{"compound": "orthorhombic Hf4Fe4Cu2Rh2AlIn3", "space_group": "Fmm2", "method": "PBEsol", "remark": "not the ground state", "volume [Å³ per atom]": 15.1}
{"compound": "rhombohedral Ga5As2Sb3", "space_group": "R-3m", "method": "PBEsol", "volume [Å³ per atom]": 21.3}